r2SCAN+D3(BJ) gives Cs3NaTe4 (Immm) an energy of formation of -0.98 eV per atom.
PBEsol gives Pb6YSr (Fm-3m) an energy of formation of -0.37 eV per atom.
HSE06 gives Nb2Au3 (I4/mmm) (remark: doubtful: it includes the strain energy of another functional's geometry) an energy of formation of -0.09 eV per atom.
r2SCAN+rVV10 predicts that CoRu2Sc3 (P4/mmm) (remark: doubtful: it includes the strain energy of another functional's geometry) has an energy of formation of -0.47 eV per atom.
MACE-MPA-0 (machine-learned potential) predicts that ordered Mg0.5Zn0.5Si0.5Ge0.5O3 (Cm) has an energy of formation of -2.11 eV per atom.
r2SCAN predicts that ordered InP0.5As0.5 (P4/mmm) has an energy of formation of -0.12 eV per atom.
LDA gives Al5YN6 (P2/m) (remark: doubtful: it includes the strain energy of another functional's geometry) an energy of formation of -1.51 eV per atom.
HSE06 predicts that ZnCoZrSc (F-43m) has an energy of formation of -0.14 eV per atom.
Measurements on TiZnO3 (R-3) find a formation enthalpy of -309.1 kcal/mol (298 K). r2SCAN predicts that TiZnO3 (Cmc2_1) has an energy of formation of -2.60 eV per atom.
HSE06 predicts that ordered RbPt2Se0.5S2.5 (Cm) has an energy of formation of -0.83 eV per atom.
PBEsol gives Bi3Sc8SbS4 (Fmm2) an energy of formation of -1.32 eV per atom.
HSE06 predicts that GaSnF5 (C2/c) (remark: doubtful: it includes the strain energy of another functional's geometry) has an energy of formation of -2.55 eV per atom.